| crystal | case | theory | remark | change in adsorption energy from the clean surface (positive if weaker) [eV] |
|---|---|---|---|---|
| I-precovered Rh(111) (6.0 I per nm²) with adsorbed H2 | 1.01 nm² of surface per periodic cell | rev-vdW-DF2 | this method missed its lab check on clean surfaces; it may split as it lands | 0.19 |
| Mo(cyclo[CCHCHCHCHCH])(C6H6) adsorbed on Mo(110) precovered with 11.4 O per nm² | 1.75 nm² of surface per periodic cell | RPBE//rev-vdW-DF2 | the same calculation in rev-vdW-DF2 missed its lab check on clean surfaces; the layer rearranges into a higher form than its reference, and a lower one may exist; the layer has a lower arrangement that the search missed; it binds differently on the clean surface | 2.07 |